Within rev-vdW-DF2//r²SCAN+rVV10, a wurtzite ZnO(0001) slab prefluorinated with 5.6 bridge-site F/nm² and then modified by substituting 2 F for each of 0.9 O/nm² (1.08 nm² supercell) (remark: a rebuilt layer, which a real surface needn't reach; the polar slab has an unscreened field) is found to have a vacuum level shift relative to the unmodified surface, referenced to the electrostatic potential deep in the slab of 0.17 eV.